Within DFT-r2SCAN, the (10-10) surface of BaSn3 (P63/mmc) (remark: on (10−10), N next to Ba, H to Ba and Sn) is found to have a DFT-r2SCAN reaction barrier for NH3 dissociation starting from the free molecule and clean surface of 1.16 eV, a r2SCAN E_act for NH3_ads dissociation of 1.71 eV, an E_TS for NH3 dissociation in r2SCAN of 1.16 eV and an energy of dissociatively adsorbed NH3 with adjacent fragments, using the r²SCAN functional of 0.69 eV.
a (101)-oriented tetragonal TiNi14Si surface (P4/mmm, #123) was studied in DFT-r2SCAN (remark: on the TiNi7 side of (101), with the saddle 0.50 eV below the gas), where its DFT-r2SCAN reaction barrier for NH3 dissociation starting from the free molecule and clean surface equals 0.00 eV.